When an unsupported (100) film with a thickness of 3.94 nm, made of cubic Mo (molybdenum) (#229) (25-monolayer film, J ∥ [011], 300 K) is calculated with r2SCAN meta-GGA (remark: not checked against measurements), the G_ball/W is 39.1 G₀/nm, the ballistic Landauer conductance per cross-sectional area G/A is 0.769 ×10¹⁵ S/m², the conductance per unit cross section relative to bulk in the ballistic limit is 0.669 and the electrical conductivity normalized to the bulk value for the same constant relaxation time is 0.430.
We ran r2SCAN meta-GGA on tetragonal WSi2 (tungsten silicide) (#139) (C11b structure, (110)[1-11] shear superimposed on a constant hydrostatic tensile stress of 2 GPa, other stress components relaxed, stress and strain relative to the hydrostatic state) and found that its separation of the tungsten–silicon neighbours most extended by the load when sheared to 17.5% strain is 2.835 Å, its separation of the tungsten–silicon neighbours most extended by the load when sheared to 21% strain is 2.899 Å, its separation of the tungsten–silicon neighbours most extended by the load when sheared to 24.5% strain is 2.969 Å and its separation of the tungsten–silicon neighbours most extended by the load when sheared to 28% strain is 3.047 Å.
We ran transition-state theory on PBE0-D3(BJ) on the gas-phase reaction Pb(OiPr)2 → PbH(OiPr) + Me2CO (remark: not checked against measurements; the saddle lies below the separated products) and found that its log10 of the HPL rate constant k∞ in s⁻¹ at 200 °C is 2.8, its log10 of the HPL rate constant k∞ in s⁻¹ at 300 °C is 4.6 and its log10 of the HPL rate constant k∞ in s⁻¹ at 400 °C is 6.0.
When gaseous C3F6⁺ (doublet, cation of: hexafluoropropene) is calculated with ωB97X-D3(BJ), the zero-point energy EZP is 0.955 eV.
When a 4-atom Ni cluster on α-cristobalite SiO2(101) at 4.9 F nm⁻² (prior to any reaction with the substrate) is calculated with r2SCAN+rVV10 (remark: this method missed its lab check), the energy of the heaped or upright form less the flat-lying form is -0.73 eV.
We ran a collision-limit estimate on PBE0-D3(BJ) on the gas-phase reaction TiEtCl3 → TiEtCl2 + Cl (remark: not checked against measurements) and found that its maximum possible log10 k∞ at 200 °C, k∞ in s⁻¹ is -27.7, its maximum possible log10 k∞ at 300 °C, k∞ in s⁻¹ is -19.9 and its maximum possible log10 k∞ at 400 °C, k∞ in s⁻¹ is -14.4.
When the reaction Ru(CH3C(O)CHC(CH2)O)(acac)(CO)2* → Ru(acac)(CO)2* + CH3C(O)CHC(CH2)O* on Ru(0001) (acac: acetylacetonate) is calculated with RPBE//rev-vdW-DF2 (remark: this method puts whole depositions too far uphill), the reaction energy for separately adsorbed reactants and products is -0.52 eV.
We ran r2SCAN+rVV10 on a Hf atom (in Cl3Hf; bonded to 3 Cl, and to 2 Ru and Al of the surface) of reacted HfCl4 (split into Cl3Hf (on Al and Ru) and Cl (on Al and Ru)) on bare RuAl(110) (coverage 1.00 per nm²) (remark: other products may be lower) and found that its distance from Hf to its nearest bonded Cl neighbour is 2.33 Å, its longest Hf–Cl bond is 2.42 Å, its distance from Hf to the nearest surface Ru atom is 2.51 Å, its largest Hf(adsorbate)–Ru(surface) bond distance is 3.11 Å, its Hf–Al bond length to the surface is 3.07 Å and its height h above the top non-H atom of the adsorbate-free slab is 2.3 Å.
We ran r2SCAN meta-GGA on an additional aluminum atom in the amorphous TiN matrix (initially placed in the largest voids and relaxed, averaged over sites) (remark: a learned potential made the glass) and found that its q_Bader(Al) at the lowest-barrier saddle point is 2.03 e, its volume enclosed by the zero-flux surfaces around Al at the lowest-barrier hop's saddle point is 5.9 Å^3, its Al magnetic moment at the saddle point of the easiest hop is 0.0 μB and its first-neighbor distance of Al at the saddle of the hop with the lowest activation energy is 1.86 Å.
We ran RPBE on rescaled rev-vdW-DF2 geometries on interstitially dissolved H in the subsurface region of Al3Sc(111) terminated by Al and Sc (energetically most favourable site up to 2.15 Å into the slab, at 1.1 H atoms per square nanometre) (remark: the same calculation in rev-vdW-DF2 missed its lab check on pure metals) and found that its H solution energy relative to half a gas-phase H2 molecule (negative if exothermic) is 0.36 eV and its relative energy vs. surface H is 0.66 eV.
We ran HSE06 hybrid DFT on F occupying the oxygen site in a-In2O3 (n-type limit (EF at the CBM), ½F2 and ½O2 reservoirs, O site with pre-defect bonds to In of 2.12, 2.13, 2.26 and 2.36 Å) (remark: a learned potential made the glass; not checked against measurements; one site in one model) and found that its charged-state formation energy (q = +1) is -1.37 eV and its charged-state formation energy (q = -1) is 2.32 eV.
We ran ωB97M-V//ωB97X-D3(BJ) on gaseous Rh(MeCp)(CO) (name: carbonyl(methylcyclopentadienyl)rhodium) (remark: not checked against measurements; spin-contaminated; lacks the spin-orbit correction) and found that its E(neutral) − E(anion) at the anion's equilibrium geometry is 1.75 eV.
When the gas-phase dissociation Ru(CO)(PH3)⁺ → Ru(CO)⁺ + PH3 is calculated with ωB97M-V//ωB97X-D3(BJ) (remark: not checked against measurements), the dissociation energy D_0 is 2.12 eV.
We ran r2SCAN on r2SCAN+rVV10 geometries on a C atom (bonded to 3 H and N; one of 4 alike) of intact adsorbed SiMe2(NMe2)2 on hydroxylated monoclinic ZrO2(-111), with 4.5 bridging OH per nm² (coverage 0.75 per nm²) (remark: a bond of the surface opens) and found that its Bader atomic charge q(C) in the electronic ground state is 0.25 e, its Bader charge on C in the core-hole state, including the charge of the hole is -0.80 e, its Bader electron gain ΔN of the adsorbate in response to core ionization (overestimates the transferred charge) is 0.13 and its range (max − min) of C 1s shifts over like atoms in the initial-state approximation is 0.32 eV.
We ran RPBE on r2SCAN geometries on a PKA on the Ge sublattice of cubic Ge (germanium) (#227) (4-fold coordinated by Ge, 144 atoms in the cell, 0 K, knock-on direction ≈3° from [110] and 37° from an outward bond vector, Ge atom 4.0 Å ahead and 0.2 Å off that line, one run with recoil energy 32.6 eV) (remark: not checked against measurements) and found that its maximum potential energy along the trajectory relative to the perfect crystal is 20.32 eV.
We ran r2SCAN+rVV10 on the reaction Ru(EtCp)(dmpd) → C14H19Ru* + H* (by C-H scission, with the H going to the surface's N; Ru(EtCp)(dmpd) = (2,4-dimethylpentadienyl)(ethylcyclopentadienyl)ruthenium) on bare TiN(100) (1.16 nm² cell) (remark: not checked against measurements) and found that its ΔE_rxn (separated reactants → adsorbed products) is -0.44 eV.
We ran rev-vdW-DF2 on AlI adsorbed on Al/Co-terminated CoAl(110) (remark: this method missed its lab check on binding energies) and found that its harmonic free energy of adsorption at 10 Pa and 200 °C is -1.83 eV, its harmonic free energy of adsorption at 10 Pa and 300 °C is -1.58 eV and its harmonic free energy of adsorption at 10 Pa and 400 °C is -1.34 eV.
When an O atom (bonded to 1 In and 3 Zn; 3.89 Å from the defect) at interstitial H (charge +1; as a hydroxyl; nearest metals Zn at 2.5 Å, In at 2.6 Å, Zn at 2.6 Å, Zn at 2.6 Å and Zn at 2.6 Å) in a-InZnO (In:Zn = 1:3) is calculated with HSE06 on r2SCAN geometries (remark: such values missed their lab check; a learned potential made the glass), the C_Q(¹⁷O) is 3.29 MHz.
We ran RPBE on O at the coincidence-site interface joining Cu(001) to TiN(001) (1 solute per 0.83 nm², 13:9 surface unit cell match, twist angle 33.7°, TiN strain 1.5% and 1.5%) (remark: not checked against measurements; an idealized interface, with no sites tried inside the TiN) and found that its solute trapping energy at the most stable trap site relative to an interstitial site in bulk Cu, negative if trapped is -1.96 eV.
We ran HSE06 on r2SCAN geometries on an O atom (neighbours Ga at 1.85 Å (which has 4 O), Ga at 1.86 Å (5 O), Zn at 2.05 Å (4 O); H at 2.14 Å; 2.14 Å from the defect) at interstitial H (charge 0; as H on metal; nearest metals Zn at 1.8 Å, Ga at 2.7 Å, Zn at 2.9 Å, In at 2.9 Å and In at 3.2 Å) in amorphous InGaZnO_x (In/Ga/Zn molar ratio 1/1/2) (remark: a learned potential made the glass; the structure isn't a minimum in HSE06; this form is never the stable one in HSE06) and found that its s-projected atomic spin population (PAW sphere) is 0.006 electrons and its np↑ − np↓ within the atomic PAW sphere is 0.067 electrons.
We ran r2SCAN+rVV10 on SiHMe3 adsorbed on bare β-Ga2O3(010) (coverage 0.73 per nm², intact) (remark: not checked against measurements; the surface is metastable, as it has a lower form; at best metastable, as a reacted form is lower in r2SCAN+rVV10) and found that its adsorbate binding energy Eb (more negative = stronger binding) is -1.17 eV.
We ran LAK + Boltzmann transport with a constant mean free path on LuPdSn (P-62m) (r2SCAN structure) (remark: not checked against measurements) and found that its transverse orbital magnetoresistance Δρ/ρ at Bλ = 100 T nm (averaged over three axes) is 1.3 %, its transverse orbital magnetoresistance Δρ/ρ at Bλ = 1000 T nm (averaged over three axes) is 34 %, its longitudinal orbital magnetoresistance Δρ/ρ at Bℓ = 100 T nm, averaged over three axes is 0.62 % and its longitudinal orbital magnetoresistance Δρ/ρ at Bℓ = 1000 T nm, averaged over three axes is 14 %.
We ran RPBE on r2SCAN+rVV10 geometries on one Ir adatom on free-standing graphene with an isolated C vacancy at a biaxial tensile strain of 6% (remark: not checked against measurements; leaving the opening costs more) and found that its penetration barrier through the sheet from the landing site is 1.23 eV.
When an unsupported w-AlN(0001) film (P6_3mc, 10 cation layers) ((2×2) cell, OH⁻(ads) on the (+) face, H⁺(ads) on the (−) face, 3 of each per 33 Å²) is calculated with r2SCAN+rVV10 (remark: not checked against measurements), the γ_surf (mean of both faces, relative to the crystal and free H2O at 0 K) is -0.02 J m⁻², the 0 K formation energy E_form relative to wurtzite bulk (P63mc) and H2O(g) is -1.9 meV per cation and the reaction energy relative to the bare film per pair of charges added to the surfaces, with uptake of H2O (negative if favorable) is -5.779 eV.
We ran r2SCAN meta-GGA on vacancy-assisted diffusion of substitutional Ru on Rh sites in fcc metallic rhodium (path: the lowest for long-range travel) (remark: a rival form or path lies close; the same calculation in PBEsol missed its lab check) and found that its migration volume ΔVm = ∂Em/∂P is 3.8 Å^3, its dE_m/dε for in-plane biaxial strain, (111) plane (ε > 0 in tension, min. over orientations) is -109 meV/%, its biaxial strain sensitivity of the activation energy for migration, (111) plane, tension positive, signed maximum over orientations is -84 meV/%, its (∂Em/∂ε)_min over orientations, uniaxial stress along [100], tension positive is -134 meV/% and its largest (most positive) strain coefficient of the migration energy among orientations, under uniaxial tension along [100] is 28 meV/%.
When ZrCl4 on free-standing monolayer MoS2 with 1/16 of the top-layer S atoms removed (not dissociated, surface concentration 0.72E14 cm-2) is calculated with ωB97M-V//r2SCAN+rVV10 (remark: not checked against measurements), the adsorbate binding energy Eb (more negative = stronger binding) is -0.66 eV.
We ran PBEsol (partly with r2SCAN force constants) + T-matrix and Boltzmann transport on a Ta substitutional on B in c-boron nitride (neutral charge state, spin moment 2 μB, defect density 1×10²⁰ cm⁻³) (remark: the same calculation in r2SCAN missed its lab check; leaves out scattering by the defect's spin or reorientation; rough, as a distortion around the defect is nearly unstable; the force constants are rough) and found that its κL (300 K, boundary MFP 20 nm) is 55.9 W/m-K, its κL (300 K, boundary MFP 100 nm) is 134 W/m-K and its κL (300 K, boundary MFP 1000 nm) is 235 W/m-K.
We ran scalar-relativistic r2SCAN on the Rh + Ta system (two neutral atoms in free space) (pair energy minus the sum of the isolated-atom energies, lowest state found) (remark: not checked against measurements; lacks spin-orbit coupling, which matters here) and found that its interaction energy at a separation of 1.1 Å is 130.6 eV, its interaction energy at a separation of 1.2 Å is 77.62 eV, its interaction energy at a separation of 1.3 Å is 44.75 eV, its interaction energy at a separation of 1.4 Å is 24.36 eV, its interaction energy at a separation of 1.5 Å is 11.83 eV and its interaction energy at a separation of 1.6 Å is 4.236 eV.
When the aqueous conversion of [Zn(CH5N)(H2O)5]²⁺ (octahedral, singlet, ligand bound by 1 amine N) to [Zn(CH5N)(H2O)4]²⁺ (trigonal bipyramidal, singlet, ligand bound by 1 amine N) (balanced by liquid water; ligand, in any protonation state: methylamine) is calculated with ωB97M-V/SMD//B3LYP-D4 with 12 explicit outer waters and a learned potential's vibrations (remark: not checked against measurements; unsure by about 10 kJ/mol), the standard Gibbs energy difference (products − reactants) at 25 °C is 9.0 kJ mol⁻¹.
We ran r2SCAN+rVV10 on a top Hf atom (originally bonded to already come out onto the surface, 6.3 Å from its site, and has 6 F) carrying 1 I (the surface has 1 F fewer) on fluorinated (-111) facet of m-HfO2 carrying 18.3 F per square nanometre (surface: rebuilt, cell area: 1.31 nm²) (remark: the surface has many rebuilt forms, and lower ones may exist; the surface is metastable, as it has a lower form) and found that its QTAIM charge of the Hf atom is 2.70 e, its displacement of the Hf atom toward the vacuum is -0.01 Å, its bond length from the Hf atom to its nearest bonded surface atom is 2.17 Å and its remaining back-bond count of the Hf atom to the surface is 3.
We ran ωB97M-V/C-PCM//B3LYP-D4 on the aqueous cleavage of the B-F bond of [BF3-F]⁻ by water (3 further explicit waters, in pure water, direct path with no adduct) (remark: this method missed its lab check) and found that its G(reactant complex) − G(separated reactants) at 25 °C is 22.5 kJ mol⁻¹, its Gibbs energy of activation Δ‡G at 25 °C referenced to the separated reactants (B–O bond making, B–F bond breaking) is 145.9 kJ mol⁻¹ and its Gibbs energy ΔG of the post-reactive complex relative to the reactants at infinite separation (25 °C) is 41.0 kJ mol⁻¹.
We ran r2SCAN meta-GGA on the 13 non-hydroxyl O atoms (those within 4 Å of the defect) at interstitial H (charge +1; as a hydroxyl; nearest metals Zn at 2.5 Å, In at 2.6 Å, Ga at 2.6 Å, In at 3.3 Å and Ga at 3.4 Å) in amorphous InGaZnO_x (In/Ga/Zn molar ratio 4/2/3) (remark: not checked against measurements; a learned potential made the glass; includes a lasting rearrangement of the glass; without the cell's charged background, about 0.2 eV higher per unit of positive charge) and found that its average initial-state O 1s BE shift vs. the same atoms in the defect-free cell is -0.07 eV.